{"formula": "amorphous As2Se3", "case": "reaction As-Se + NH3 → As-NH2 + H-Se of one molecule with one As-Se bond, at one 2.43 Å bond picked for a low transition state and for a low product, with the attacked As bonded to 3 Se, and the leaving Se to 2 As at an angle of 91° to the bond, with the molecule beside it, before it reacts", "xc": "r2SCAN+rVV10", "remark": "a learned potential made the glass", "interatomic distance from the attacked As center to the leaving-group Se [Å]": 2.44, "separation between the As under attack and the incoming molecule's N [Å]": 3.85, "distance between the N of the molecule and the transferred H [Å]": 1.02, "Se(leaving)–H(transferred) distance [Å]": 3.15}